Calculated properties

compound & space group & functional & theoretical energy of the lowest unoccupied state relative to the highest occupied state [eV] \\
\hline
In4As3Sb & P-4m2 & HSE06 & 0.158 \\